crystal, system, method, remark, Ga 2p core-level binding energy shift relative to the Ga average in the defect-free film [eV]
amorphous form of InGaZnO4, "Ga atom (with a share of the trapped electrons; neighbours O at 1.87, 1.92 and 1.96 Å; nearest metal Zn at 2.35 Å; 2.56 Å from the defect) at interstitial H (charge -1; as a hydroxyl; nearest metals Zn at 2.3 Å, Zn at 2.5 Å, Ga at 2.6 Å, Zn at 2.6 Å and Ga at 2.7 Å)", r2SCAN ΔSCF, "not checked against measurements; a learned potential made the glass; metals trap two of the electrons, and in HSE06 such forms are almost never as stable as charge +1; without the cell's charged background, about 0.2 eV higher per unit of positive charge", -0.58